Calculated properties

According to DD-r²SCAN, Sb on Y's site in cubic Y2O3 (Ia-3) (on the Y site with 6 O neighbours at a mean 2.28 Å, net spin 0 μB at charge -2 and 1 μB at charge -3) (remark: a lower electronic state was found; it has rearranged away from the named sites; one charge is never the lowest (negative U); one vibration describes it poorly; from an extrapolated curve; such barriers missed their lab check, and real ones can be far lower) has a Marcus activation energy for electron capture by the defect in charge state -2 of 0.21 eV. According to r²SCAN on HSE06 geometries, interstitial H complexed with a F-for-O substitution in HfO2 (Pca21, #29) (charge -1, spin 1/2, on the O site with 3 Hf at a mean 2.10 Å, about C1 symmetry, nucleus: O with 4 Hf at 2.10 to 2.24 Å, 3.93 Å from the atom with the most spin) (remark: this charge is never the stable one; the electron may be partly the host's own; in a test radical the isotropic part was over 25% off the all-electron value) has a Fermi contact hyperfine coupling a_iso of ¹⁷O of -15.2 MHz and an anisotropic ¹⁷O hyperfine coupling constant b (A∥ = a + 2b) of -3.85 MHz.